Computed values

We ran HSE on FrEuBr$_{3}$ (Cmcm) and found that its theoretical band gap is 3.15 eV.
When CsCl-type RhIn is calculated with HSE, the theoretical band gap is 0.00 eV.
We ran r²SCAN on Sc2CoRu5B2 (P4/mbm) and found that its theoretical band gap is 0.00 eV.
We ran r²SCAN on PdGe$_{4}$ (Ccce) and found that its theoretical band gap is 0.00 eV.
We ran HSE on Mn$_{3}$P$_{4}$ (C2/m) and found that its theoretical band gap is 0.00 eV.
When Tl4CeS4 (C2/m) is calculated with HSE, the theoretical band gap is 1.43 eV.
When Pr$_{4}$Si$_{3}$S$_{12}$ (R3c) is calculated with HSE (remark: 4f levels left out), the theoretical band gap is 2.99 eV.
When K$_{3}$Ta$_{3}$Si$_{2}$O$_{13}$ (P$\bar{6}$2m) is calculated with HSE, the theoretical band gap is 4.61 eV. Measurements on K3Ta3Si2O13 (phase not stated) find a band gap of 4.1 eV (powder).